Calculated properties

Cs2(C6HO4Cl2)2(C6H2O4Cl2)·6H2O (space group P-1)
functional: r2SCAN+rVV10
elastic stiffness constant C24: 2.5 GPa
elastic stiffness constant C25: 0.2 GPa
elastic stiffness constant C26: 1.1 GPa
elastic stiffness constant C34: 0.4 GPa
elastic stiffness constant C35: -0.4 GPa
elastic stiffness constant C36: 1.3 GPa

CdGe₅Br₁₂ (space group C2/m)
functional: r2SCAN+rVV10
E_hull: 15 meV per atom
energy of cohesion: 2.82 eV per atom
density ρ: 4.55 g/cm3